CuHg2InS4 in Pmn21, Cu on In's site by HSE06 (remark: further charges may be stable) => (1−/2−) level relative to the valence band maximum 0.67 eV, (1−/2−) level's depth below the conduction band minimum 0.05 eV